Computed values

Crystal & Space group & System & Theory & Remark & Result \\
\hline
NiAs-type AlAs & P6$_{3}$/mmc, No. 194 & substitutional bismuth on the aluminum site, 4.17% Bi doping & PBEsol & - & D(E) averaged from about 0.4 eV below to about 0.4 eV above EF 0.244 states/eV per atom \\
δ-Al₃Pd₂ & P-3m1 & Cu incorporated on the Al sublattice (CuAl) (11-fold site), with 11.1% copper & r2SCAN & - & D(E) averaged from about 0.4 eV below to about 0.4 eV above EF 0.295 states/eV per atom \\
TaNbMo5P7 & P3m1 & Cl substituting for P (site 2 of 7), 1 in 21 & optB88-vdW & - & D(E) averaged from about 0.4 eV below to about 0.4 eV above EF 0.469 states/eV per atom \\
InSc₆Zn & P4/mmm & Hg incorporated on the Zn sublattice (HgZn), 1 out of 4 & PBEsol & - & D(E) averaged from about 0.4 eV below to about 0.4 eV above EF 1.380 states/eV per atom \\
NiTi & P4/nmm & - & TM & - & D(E) averaged from about 0.4 eV below to about 0.4 eV above EF 1.176 states/eV per atom \\
Cu₇Ni₅ & P3m1 & - & HISS & - & D(E) averaged from about 0.4 eV below to about 0.4 eV above EF 0.215 states/eV per atom; spin polarisation in the vicinity of the Fermi level 0.15 %; largest single-site spin moment (m_max) 1.200 μB \\
Al₂LaZn₂ & I4/mmm & - & MVS & - & D(E) averaged from about 0.4 eV below to about 0.4 eV above EF 0.273 states/eV per atom \\
Au4Ag7 & P-6m2 & neutral Au vacancy (11-fold site), 33-atom cell & HSE12s & - & D(E) averaged from about 0.4 eV below to about 0.4 eV above EF 0.220 states/eV per atom \\
TaSn3S2Se6 & P3m1 & neutral S vacancy (next to 3 Ta), 36-atom cell & optB86b-vdW & - & D(E) averaged from about 0.4 eV below to about 0.4 eV above EF 0.218 states/eV per atom \\
ScTe & P6₃/mmc & S incorporated on the Te sublattice (STe) (site 2 of 2), with 25% sulfur & WC & doubtful: the average over energy may be far from the value at the Fermi level itself, and can even change the other way & D(E) averaged from about 0.4 eV below to about 0.4 eV above EF 0.733 states/eV per atom \\
N₄Ti₂VZr & F222 & - & mBEEF & - & D(E) averaged from about 0.4 eV below to about 0.4 eV above EF 0.370 states/eV per atom; largest single-site spin moment (m_max) 2.075 μB \\
Ni₂Si₂Zr & I4/mmm & Sn incorporated on the Ni sublattice (SnNi), 1 out of 10 & r2SCAN & - & D(E) averaged from about 0.4 eV below to about 0.4 eV above EF 0.426 states/eV per atom \\